First-principles data

compound	space group	case	method	remark	result
Zr3Sn	Cmcm	(001) surface, 7.7 Å film	GGA-PBEsol	-	density of states N(E) averaged over approximately EF ± 0.2 eV 1.438 states/eV per atom
GdCuGa3	I4mm, No. 107	(100) slab, slab thickness = 8.2 Å	PBEsol+U	-	magnetic moment 1.44 Bohr magnetons per atom
YCuSi	P-6m2	(11-20) surface, 16.3 Å film	TM	doubtful: it includes the strain energy of another functional's geometry	surface energy γ 1.87 J m⁻²
MgZn2Te3	C222_1, No. 20	-	HISS	-	theoretical minimum vertical band gap 2.808 eV
Nb2O3	C2/c	-	HISS+SOC	-	theoretical energy gap 0.00 eV
YInSe2	R-3m, No. 166	-	r²SCAN	-	cell length a 4.137 Å; c 23.16 Å
orthorhombic MnCoSi	Pnma, No. 62	-	GGA-PBEsol	-	formation enthalpy -0.49 eV/atom
CaFeCoC2	I-4m2	Zr substituting for Ca, 1 in 5	WC	doubtful: it includes the strain energy of another functional's geometry	substitution energy E_sub 0.51 eV
PtNb2Te6	C2/m	-	BEEF-vdW	-	V/N 28.8 A^3/atom
Hf3Te2	I4/mmm, No. 139	sheet, 1L nanosheet	rVV10	-	cleavage energy Ecl 0.54 J m⁻²
PdNiIn2	Fm-3m	(110) surface, 9.0 Å film	r²SCAN	-	mean nearest-neighbor separation 2.686 Å; film thickness t from the outermost nuclear positions 7.091 Å; closest atom–atom distance 2.596 Å
ScTiTaO6	P42nm	-	r²SCAN	-	hole effective mass (harmonic mean over directions) 2.143 m_0
Ca3La2	R-3m, No. 166	-	GGA-PBEsol	-	lowest ω_opt(Γ) (< 0 if imaginary) 35.24 cm^-1
Sc4Ni4GaSi3	P2/m, No. 10	-	GGA-PBEsol	-	V/N 14.0 A^3/atom
Rh2Zn4GeSi	P-6m2	(11-20) surface, 10.2 Å film	GGA-PBEsol	doubtful: the cells may differ in a second way, such as a distortion that only some of them made, so their differences needn't come from the stated change	density of states N(E) averaged over approximately EF ± 0.2 eV 0.350 states/eV per atom
thortveitite-type scandium digermanate	C2/m, No. 12	point defect Sn_Ge, 1 of 6 replaced	SevenNet-l3i5 (machine-learned potential)	-	substitution energy E_sub 1.05 eV
Hf3Zr2S8Te2	Cm, No. 8	sheet, 2 ML	r2SCAN+D3(BJ)	-	cleavage energy Ecl 0.31 J m⁻²
Sr2Cu3Al6	-	(10-10) film, ≈13-Å-thick layer with the outermost Cu substituted by Ni, indices in the ordered crystal's lattice basis	GGA-PBEsol	-	mean nearest-neighbor separation 2.554 Å; thickness excluding van der Waals radii 11.21 Å; nearest-neighbor distance between a substituted site and the rest of the film 2.292 Å
CaYAgIn	F-43m, No. 216	point defect V_Ag (q = 0), 32-atom supercell, referenced to the pure elements	r²SCAN	-	E_form 0.98 eV
MgPd2Ga	P4/mmm, No. 123	point defect H_i (q = 0), calculated in a cell of 32 atoms	r²SCAN	-	maximum atomic displacement in the host lattice 0.179 Å
Hf3N	P6_322, No. 182	-	r²SCAN	-	V/N 17.3 A^3/atom
SrPd2Bi2	P-1, No. 2	-	HSE06	-	density of states N(E) averaged over approximately EF ± 0.4 eV 0.385 states/eV per atom
Mo2Pd3	I4/mmm, No. 139	-	r²SCAN	-	V/N 15.0 A^3/atom
Pb3Sn2S2Se3	R3m, No. 160	(11-20) slab, slab thickness = 8.4 Å	r²SCAN	doubtful: the cells may differ in a second way, such as a distortion that only some of them made, so their differences needn't come from the stated change	surface energy γ 0.20 J m⁻²